Simulation summary

HSE06 gives a defect pair of substitutional magnesium on the aluminum site and substitutional magnesium on the aluminum site (Mg_Al–Mg_Al) in θ-Al2O3 (space group C2/m) (lowest formation energy configuration for each q) (remark: the supercell may bias an open shell's anisotropy; its two charges lie on unlike sites or axes; not checked against measurements) a CTL (+1/0) referenced to the valence band edge, cell volume changed hydrostatically by -1.5% of 0.497 eV, a CTL (+1/0) referenced to the valence band edge, cell volume changed hydrostatically by +1.5% of 0.548 eV, a defect level E(+1/0) − E_v, (001) biaxial strain of -2% of 0.364 eV, a thermodynamic transition level ε(+1/0) relative to the valence band maximum, uniaxial stress along [100] giving -1% strain of 0.436 eV and a thermodynamic transition level ε(+1/0) relative to the valence band maximum, uniaxial stress along [100] giving +1% strain of 0.617 eV.
HSE06 gives C on O's site next to Mg on Si's site in α-quartz SiO2 (space group P3221) (in its lowest form at each charge) (remark: depends on the cell's size; the spin is unsure; the supercell may bias an open shell's anisotropy; not checked against measurements) a CTL (+1/0) referenced to the valence band edge, cell volume changed hydrostatically by -1.5% of 4.334 eV, a CTL (+1/0) referenced to the valence band edge, cell volume changed hydrostatically by +1.5% of 4.135 eV, a defect level E(+1/0) − E_v, (001) biaxial strain of -2% of 4.301 eV, a (+1/0) charge transition level above the VBM at -1% strain under uniaxial stress along [100], most favorable defect orientation of 4.250 eV and a (+1/0) charge transition level above the VBM at +1% strain under uniaxial stress along [100], most favorable defect orientation of 4.150 eV.